First-principles data

Ba2BeAs2 (Ibam)
functional: r2SCAN+rVV10 shifted to the HSE06 gap
calculated onset above band gap: 0.11 eV
onset of direct absorption at 10 per μm: 2.15 eV
direct absorption at 589 nm: 8.7 per μm
efficiency of an ideal solar cell 0.5 μm thick by direct absorption: 28.2 %

Na3Tl3CoF8 (R-3m)
functional: r2SCAN+U shifted to the HSE06 gap
calculated onset above band gap: 0.75 eV
onset of direct absorption at 10 per μm: 3.66 eV
direct absorption at 589 nm: 0.00 per μm
efficiency of an ideal solar cell 0.5 μm thick by direct absorption: 4.1 %

Sr5PbTe6 (C2/m)
functional: r2SCAN shifted to the HSE06 gap + spin-orbit coupling
calculated onset above band gap: 0.23 eV
onset of direct absorption at 10 per μm: 2.92 eV
direct absorption at 589 nm: 0.00 per μm
efficiency of an ideal solar cell 0.5 μm thick by direct absorption: 7.9 %

BaLuAgSe3 (Cmcm)
functional: r2SCAN+rVV10 shifted to the HSE06 gap
calculated onset above band gap: 0.48 eV
onset of direct absorption at 10 per μm: 3.70 eV
direct absorption at 589 nm: 0.00 per μm
efficiency of an ideal solar cell 0.5 μm thick by direct absorption: 8.9 %

ordered Sn0.75Ge0.25Br2 (R-3m)
functional: r2SCAN+rVV10 shifted to the HSE06 gap
calculated onset above band gap: 0.35 eV
onset of direct absorption at 10 per μm: 3.64 eV
direct absorption at 589 nm: 0.00 per μm
efficiency of an ideal solar cell 0.5 μm thick by direct absorption: 5.5 %

Ca2MnNpO6 (R-3)
functional: r2SCAN+U shifted to the HSE06 gap
calculated onset above band gap: 0.19 eV
onset of direct absorption at 10 per μm: 2.30 eV
direct absorption at 589 nm: 0.00 per μm
efficiency of an ideal solar cell 0.5 μm thick by direct absorption: 16.5 %

CuScSe2 (P2/m)
functional: r2SCAN shifted to the HSE06 gap
calculated onset above band gap: 0.62 eV
onset of direct absorption at 10 per μm: 2.20 eV
direct absorption at 589 nm: 4.9 per μm
efficiency of an ideal solar cell 0.5 μm thick by direct absorption: 15.7 %

DyCuOSe (P4/nmm)
functional: r2SCAN shifted to the HSE06 gap
remark: 4f levels left out
calculated onset above band gap: 0.05 eV
onset of direct absorption at 10 per μm: 3.53 eV
direct absorption at 589 nm: 0.00 per μm
efficiency of an ideal solar cell 0.5 μm thick by direct absorption: 12.7 %

Pb2O3 (P21/c)
functional: r2SCAN shifted to the HSE06 gap
calculated onset above band gap: 0.22 eV
onset of direct absorption at 10 per μm: 2.91 eV
direct absorption at 589 nm: 0.00 per μm
efficiency of an ideal solar cell 0.5 μm thick by direct absorption: 16.0 %

La2PuTaN5 (Cmc21)
functional: r2SCAN shifted to the HSE06 gap
calculated onset above band gap: 0.53 eV
onset of direct absorption at 10 per μm: 1.97 eV
direct absorption at 589 nm: 15 per μm
efficiency of an ideal solar cell 0.5 μm thick by direct absorption: 17.6 %

AgCrS2 (R-3m)
functional: r2SCAN shifted to the HSE06 gap
calculated onset above band gap: 0.56 eV
onset of direct absorption at 10 per μm: 2.76 eV
direct absorption at 589 nm: 0.00 per μm
efficiency of an ideal solar cell 0.5 μm thick by direct absorption: 8.9 %

HgP2 (Pna21)
functional: r2SCAN shifted to the HSE06 gap
calculated onset above band gap: 0.21 eV
onset of direct absorption at 10 per μm: 2.32 eV
direct absorption at 589 nm: 0.78 per μm
efficiency of an ideal solar cell 0.5 μm thick by direct absorption: 18.3 %

LiZr2N3 (Immm)
functional: r2SCAN shifted to the HSE06 gap
calculated onset above band gap: 0.95 eV
onset of direct absorption at 10 per μm: 2.81 eV
direct absorption at 589 nm: 0.019 per μm
efficiency of an ideal solar cell 0.5 μm thick by direct absorption: 7.0 %

PtP2S6 (R3)
functional: r2SCAN+rVV10 shifted to the HSE06 gap
calculated onset above band gap: 0.12 eV
onset of direct absorption at 10 per μm: 2.26 eV
direct absorption at 589 nm: 0.00 per μm
efficiency of an ideal solar cell 0.5 μm thick by direct absorption: 17.0 %

Ca3CoRhO6 (C2/c)
functional: r2SCAN+U shifted to the HSE06 gap
calculated onset above band gap: 0.10 eV
onset of direct absorption at 10 per μm: 1.71 eV
direct absorption at 589 nm: 4.4 per μm
efficiency of an ideal solar cell 0.5 μm thick by direct absorption: 28.1 %

Pr4O3I4 (Pmm2)
functional: r2SCAN+rVV10 shifted to the HSE06 gap
remark: 4f levels left out
calculated onset above band gap: 0.41 eV
onset of direct absorption at 10 per μm: 1.80 eV
direct absorption at 589 nm: 13 per μm
efficiency of an ideal solar cell 0.5 μm thick by direct absorption: 20.4 %

Cs2HgSb4S8 (P-1)
functional: r2SCAN+rVV10 shifted to the HSE06 gap
calculated onset above band gap: 0.18 eV
onset of direct absorption at 10 per μm: 3.10 eV
direct absorption at 589 nm: 0.00 per μm
efficiency of an ideal solar cell 0.5 μm thick by direct absorption: 8.7 %

LiNi2O4 (Imma)
functional: r2SCAN+U shifted to the HSE06 gap
calculated onset above band gap: 0.63 eV
onset of direct absorption at 10 per μm: 2.47 eV
direct absorption at 589 nm: 0.00 per μm
efficiency of an ideal solar cell 0.5 μm thick by direct absorption: 9.6 %

FePdPt2O6 (Cmmm)
functional: r2SCAN+U shifted to the HSE06 gap
calculated onset above band gap: 0.52 eV
onset of direct absorption at 10 per μm: 2.56 eV
direct absorption at 589 nm: 0.19 per μm
efficiency of an ideal solar cell 0.5 μm thick by direct absorption: 13.5 %

C8H6Br2Cu2N4 (P21/c)
functional: r2SCAN+rVV10 shifted to the HSE06 gap
calculated onset above band gap: 0.11 eV
onset of direct absorption at 10 per μm: 1.83 eV
direct absorption at 589 nm: 30 per μm
efficiency of an ideal solar cell 0.5 μm thick by direct absorption: 25.3 %

BiAlTeCl4 (I-4)
functional: r2SCAN shifted to the HSE06 gap + spin-orbit coupling
calculated onset above band gap: 0.78 eV
onset of direct absorption at 10 per μm: 2.87 eV
direct absorption at 589 nm: 0.024 per μm
efficiency of an ideal solar cell 0.5 μm thick by direct absorption: 12.2 %

C13H8CuN4O6 (P-1)
functional: r2SCAN+rVV10 shifted to the HSE06 gap
calculated onset above band gap: 0.26 eV
onset of direct absorption at 10 per μm: 2.46 eV
direct absorption at 589 nm: 0.00 per μm
efficiency of an ideal solar cell 0.5 μm thick by direct absorption: 13.9 %

Sc2NiPtSb2 (Pm)
functional: r2SCAN shifted to the HSE06 gap + spin-orbit coupling
calculated onset above band gap: 1.01 eV
onset of direct absorption at 10 per μm: 1.54 eV
direct absorption at 589 nm: 30 per μm
efficiency of an ideal solar cell 0.5 μm thick by direct absorption: 0.9 %

Bi2MgTiO6 (P4mm)
functional: r2SCAN shifted to the HSE06 gap
calculated onset above band gap: 1.06 eV
onset of direct absorption at 10 per μm: 3.64 eV
direct absorption at 589 nm: 0.00 per μm
efficiency of an ideal solar cell 0.5 μm thick by direct absorption: 1.1 %

SrNiTi(PO4)3 (R3)
functional: r2SCAN+U shifted to the HSE06 gap
calculated onset above band gap: 0.00 eV
onset of direct absorption at 10 per μm: 1.10 eV
direct absorption at 589 nm: 6.4 per μm
efficiency of an ideal solar cell 0.5 μm thick by direct absorption: 32.3 %

C8H6N2O2 (P-1)
functional: r2SCAN+rVV10 shifted to the HSE06 gap
calculated onset above band gap: 0.05 eV
onset of direct absorption at 10 per μm: 2.93 eV
direct absorption at 589 nm: 0.00 per μm
efficiency of an ideal solar cell 0.5 μm thick by direct absorption: 6.3 %

Fr3Na(O2)4 (I-42m)
functional: r2SCAN shifted to the HSE06 gap
calculated onset above band gap: 0.04 eV
onset of direct absorption at 10 per μm: 7.06 eV
direct absorption at 589 nm: 0.00 per μm
efficiency of an ideal solar cell 0.5 μm thick by direct absorption: 7.7 %

NaLi2USe4 (I4/mmm)
functional: r2SCAN shifted to the HSE06 gap
calculated onset above band gap: 0.19 eV
onset of direct absorption at 10 per μm: 2.22 eV
direct absorption at 589 nm: 2.7 per μm
efficiency of an ideal solar cell 0.5 μm thick by direct absorption: 23.9 %

C10H14N8O2 (P-1)
functional: r2SCAN+rVV10 shifted to the HSE06 gap
calculated onset above band gap: 0.40 eV
onset of direct absorption at 10 per μm: 2.66 eV
direct absorption at 589 nm: 0.00 per μm
efficiency of an ideal solar cell 0.5 μm thick by direct absorption: 7.8 %

FrI2F (P4/mmm)
functional: r2SCAN+rVV10 shifted to the HSE06 gap
calculated onset above band gap: 1.29 eV
onset of direct absorption at 10 per μm: 3.56 eV
direct absorption at 589 nm: 0.00 per μm
efficiency of an ideal solar cell 0.5 μm thick by direct absorption: 3.0 %

Cs2TiS3 (Cmcm)
functional: r2SCAN+rVV10 shifted to the HSE06 gap
calculated onset above band gap: 0.00 eV
onset of direct absorption at 10 per μm: 2.30 eV
direct absorption at 589 nm: 0.00 per μm
efficiency of an ideal solar cell 0.5 μm thick by direct absorption: 17.8 %

IrP2 (P21/c)
functional: r2SCAN shifted to the HSE06 gap
calculated onset above band gap: 0.95 eV
onset of direct absorption at 10 per μm: 2.42 eV
direct absorption at 589 nm: 0.00 per μm
efficiency of an ideal solar cell 0.5 μm thick by direct absorption: 9.2 %